Computed values

* 2H-tungsten diselenide, defect pair of a selenium vacancy and a selenium vacancy, 2H polytype, at the measured lattice, charge 0, atom: Se with 3 W at 2.51 to 2.56 Å, 3.2 Å from the defect: PBEsol ΔSCF on r2SCAN geometries (remark: such values missed their lab check, which had only other elements) core-level Se 3d binding-energy shift (relative to the perfect crystal) 0.07 eV